We ran rev-vdW-DF2 on Mo(CH3NCH2)(N(CH3)2)3 adsorbed on Mo(321) (remark: some starts fell apart, so it may be short-lived) and found that its shortest bond from adsorbate Mo to surface Mo is 2.60 Å, its shortest bond from adsorbate C to surface Mo is 2.30 Å, its shortest bond from adsorbate N to surface Mo is 2.08 Å, its longest Mo-N bond length within the adsorbate is 2.13 Å and its longest C-N bond length within the adsorbate is 1.48 Å.